First-principles data

Formula  System  Functional  Bond length P-C [Å]  Height above the adsorbate-free surface's top heavy atom [Å]
α-cristobalite SiO$_2$(101) surface with 4.9 single silanol groups per nm²  P atom (in a molecule with no bond to the surface; bonded to 3 C) of intact adsorbed PEt3, θ = 0.61 nm⁻²  r²SCAN+rVV10  1.84  1.9